First-principles data

DFT-r2SCAN run on Al at the Σ19 (331)[1-10] symmetric tilt grain boundary in fcc Cu, substituting for Cu on the boundary plane, one solute atom per 1.11 nm² (remark: this method missed its lab check) finished: segregation energy relative to a substitutional site in bulk Cu (negative = favorable segregation) = 0.00 eV
DFT-r2SCAN run on S at the Cu/TaN coincidence phase boundary, (111) plane of Cu against the N-terminated (0001) plane of WC-type TaN, minimum-energy interstitial site, 1 solute atom/0.66 nm², supercell matching 4:3 surface cells, rotation θ = 30°, ε(TaN) = -0.6%, -0.6% (remark: not checked against measurements; an idealized interface, with no sites tried inside the TaN) finished: segregation energy relative to a substitutional site in bulk Cu (negative = favorable segregation) = 1.86 eV
DFT-r2SCAN run on Ag at the coincidence boundary between Cu (001) and TiN (001), solute occupying an Cu site 3.0 Å from the interface plane, one per 0.83 nm², surface cells matched 13:9, rotated by 33.7°, TiN strained 1.5% and 1.5% (remark: not checked against measurements; an idealized interface, with no sites tried inside the TiN) finished: segregation energy relative to a substitutional site in bulk Cu (negative = favorable segregation) = -0.28 eV
DFT-r2SCAN run on Si at the Cu/β-Si3N4 coincidence phase boundary, (111) plane of Cu against (0001) plane of β-Si3N4, Γ = 1/0.50 atoms/nm², 9:1 interface supercell, twisted by 0°, Si3N4 lattice strained -0.3% and -0.3% (remark: not checked against measurements; an idealized interface, with no sites tried inside the Si3N4) finished: E_seg,min (from a bulk Cu substitutional site, negative if bound) = -0.28 eV
rev-vdW-DF2 run on Si at the coincidence interface of Cu(111) with two sheets of graphene, a single solute atom per 0.66 nm², 12:13 in-plane cell ratio, misoriented by 16.1°, graphene strained -1.5%/-1.5% (remark: not checked against measurements; an idealized interface, with no sites tried inside the graphene) finished: E_seg,min (from a bulk Cu substitutional site, negative if bound) = -0.33 eV
DFT-PBEsol run on Al at the coincidence interface of Cu(111) with Ta-terminated trigonal Ta2N(0001), one solute atom per 0.72 nm², matched at 13:9 surface cells, rotated by 13.9°, Ta2N strained by -1.2% and -1.2% (remark: not checked against measurements; an idealized interface, with no sites tried inside the Ta2N) finished: E_seg,min (from a bulk Cu substitutional site, negative if bound) = -0.06 eV
DFT-r2SCAN run on In at the metal/ceramic-type coincidence boundary joining Cu(111) to the Si-terminated (111) face of 3C-SiC, most open Cu site, solute density 1/0.72 nm⁻², coincidence cell 13:9, twist 13.9°, ε(SiC) = -1.4%, -1.4% (remark: not checked against measurements; an idealized interface, with no sites tried inside the SiC) finished: segregation energy relative to a substitutional site in bulk Cu (negative = favorable segregation) = 0.06 eV